First-principles data

According to DFT-PBEsol, monoclinic Nb2CrMn3Ni6 (No. 12) (remark: doubtful) has a theoretical density of 8.870 g cm⁻³, a mean nearest-neighbor separation of 2.481 angstrom, a unit-cell edge length a of 8.967 angstrom, a cell parameter along the b axis of 5.045 angstrom, a c lattice constant of 6.251 angstrom and a conventional unit cell angle β of 92.18 deg. According to SevenNet-l3i5 (machine-learned potential), orthorhombic NbCr5 (No. 65) has a B0 of 198 GPa. According to MACE-MPA-0 (machine-learned potential), monoclinic SrScFe4Ge4 (No. 12) has an E_f of -0.3 eV per atom. According to hybrid DFT (HSE06), antiperovskite La3InO (Pm-3m) (remark: doubtful: it includes the strain energy of another functional's geometry) has an E_f of -1.5 eV per atom. At the WC level, Ag2In5 (C2/m) shows a density of states within about 0.2 eV of the Fermi energy of 0.411 states/eV per atom. According to MS1, Ti5Mo4Fe (P4/mmm) has a theoretical bandgap of 0.0 eV. At the DFT (LDA) level, monoclinic Fe3RhNi8 (No. 12) shows a net magnetization of 1.1 Bohr magnetons per atom. At the DFT (LDA) level, Cs3NbO4 (I-42m) (remark: doubtful: it includes the strain energy of another functional's geometry) shows an E_f of -2.4 eV per atom. According to DFT (r2SCAN), Ga7P6Sb (R3m) has an E_f of -0.4 eV per atom. According to DFT (r2SCAN), rhombohedral AuZn5Ga4 (No. 166) has a theoretical density of 8.280 g cm⁻³, a mean nearest-neighbor separation of 2.680 angstrom, a unit-cell edge length a of 3.019 angstrom, a c lattice constant of 61.17 angstrom and a ⟨dNN⟩ (Au site, 12-fold coordination) of 2.856 angstrom. At the optPBE-vdW level, orthorhombic Bi (No. 62) (remark: doubtful) shows a density of states within about 0.2 eV of the Fermi energy of 0.493 states/eV per atom and a ⟨vF⟩ of 5.963 10⁵ m/s. At the DFT (LDA) level, orthorhombic PbHgSe2 (No. 26) shows a directionally averaged hole effective mass (harmonic mean) of 0.561 m_e. According to DFT-PBEsol, TaNb2MoW12 (Fmmm) (at 8 GPa) has a mean atomic volume of 16 Å³ per atom. According to DFT (LDA), monoclinic ZrTeSe4 (No. 12) (under biaxial strain of +1.5% in the (100) plane) has an E_strained − E_unstrained of 4.032 meV atom⁻¹ and an average in-plane stress (tensile positive) of 1.643 GPa. According to DFT (r2SCAN), trigonal HfZr3Sn2As2 (No. 156) has a theoretical density of 7.828 g cm⁻³, a mean nearest-neighbor separation of 2.749 angstrom, a unit-cell edge length a of 3.838 angstrom, a c lattice constant of 13.96 angstrom and a ⟨dNN⟩ (Sn site, 6-fold coordination) of 2.977 angstrom. According to MACE-MPA-0 (machine-learned potential), BaYFe4P4 (P4/mmm) (at 3 GPa) has a B0 of 91 GPa. According to DFT-PBEsol, rhombohedral B7N2P3As2 (No. 160) (remark: doubtful: the gap is so narrow that the bands may be crossed or inverted) has a theoretical bandgap of 0.1 eV. According to PET-MAD-S 1.6 (machine-learned potential), orthorhombic Sc2Cu2Al2InSn (No. 65) (under biaxial strain of +0.75% in the (100) plane) has an E_strained − E_unstrained of 0.883 meV atom⁻¹ and an average in-plane stress (tensile positive) of 1.034 GPa. According to DFT (LDA), tetragonal TiAu4 (No. 87) (+1.5% [100] uniaxial strain) has a density of states within about 0.2 eV of the Fermi energy of 0.676 states/eV per atom. According to hybrid DFT (HSE06), USn (I41/amd) (remark: doubtful: it relaxed to a cell whose proportions differ from the given one's by over 8%) has a mean atomic volume of 28 Å³ per atom. According to DFT (r2SCAN), monoclinic In2Cu2Hf2Se5S (No. 6) (-1.5% [100] uniaxial strain) has a theoretical bandgap of 0.6 eV. According to SCAN, rhombohedral Sc2SbAs (No. 166) has a theoretical bandgap of 0.0 eV. According to AM05, orthorhombic SrMg2O3 (No. 71) has a directionally averaged hole effective mass (harmonic mean) of 0.865 m_e. According to WC, Ag (under biaxial strain of +1.5% in the (110) plane) has a density of states within about 0.2 eV of the Fermi energy of 0.273 states/eV per atom and a ⟨vF⟩ of 13.94 10⁵ m/s. At the SCAN level, tetragonal Be2SnPbAs4 (No. 82) (4 GPa) shows a theoretical smallest direct gap of 0.444 eV. According to hybrid DFT (HSE06), rhombohedral BaCaAsBr (No. 166) (remark: doubtful: it includes the strain energy of another functional's geometry) has an E_f of -1.8 eV per atom. At the TASK level, trigonal RbCrS2O8 (No. 147) shows a maximum atom-resolved spin moment of 3.030 Bohr magnetons. According to r²SCAN+D3(BJ)-ATM, tetragonal Sn2HfO4 (No. 135) has a lowest ω_opt(Γ) (< 0 if imaginary) of 49.61 1/cm, a ⟨ε∞⟩ of 4.992 and a long-wavelength index of refraction (isotropic average) of 2.234. According to SevenNet-l3i5 (machine-learned potential), rhombohedral TaTi3V6W2 (No. 166) (R-3m ordered phase, 38% dissimilar pairs) has an energy relative to the ordered R3m structure of -1.227 meV atom⁻¹. At the DD-r²SCANH level, MgRh2S4 (Fd-3m) shows a theoretical bandgap of 1.8 eV. According to DFT-PBEsol, orthorhombic Al2Se3 (No. 33) (ε = +1.6% along [100], all other strain components zero) has a directionally averaged hole effective mass (harmonic mean) of 0.302 m_e, an E_strained − E_unstrained of 1.834 meV atom⁻¹ and a uniaxial stress (tension positive) of 1.780 GPa. According to MACE-MPA-0 (machine-learned potential), cubic Ti6RhPd (No. 200) has a mean atomic volume of 16 Å³ per atom.